DFT results

1. NH<sub>2</sub>/NH-terminated β-Si<sub>3</sub>N<sub>4</sub>(0001) (6.0 and 6.0 nm⁻², respectively), reaction N-H* + AlBr3 → N-AlBr2* + HBr (first ligand exchange), simulation cell of area 1.50 nm²: r2SCAN+rVV10 vacuum-aligned highest occupied eigenvalue of the initial slab -4.24 eV, pre-reaction slab LUMO (vs. vacuum) -0.54 eV, top of the slab's occupied states referenced to vacuum after the step once any gaseous product has left -5.59 eV, slab LUMO energy relative to vacuum after the reaction step (any gaseous product removed) -1.42 eV
2. a-SiO<sub>2</sub> slab carrying 1.4 free OH per nm² of surface, etch step (*O)2SiF2 + Cl2(g) → (*O)SiClF2 + *OCl (Cl2 breaking the Si-O back bond; once the site has reacted with 1 HF), fourfold-coordinated Si, initially 1.58/1.58 Å from its F neighbors and 1.59/1.61 Å from its O neighbors, 1.61 Å bond dissociates, 1.45 nm² simulation cell: r2SCAN+rVV10 (remark: one patch of a glass that a learned potential made; one site of one small amorphous model; the surface is metastable, as it has a lower form) pre-reaction highest occupied energy level of the slab with respect to vacuum -8.19 eV, E<sub>LUMO</sub> (slab, before reaction, vs. vacuum) -2.19 eV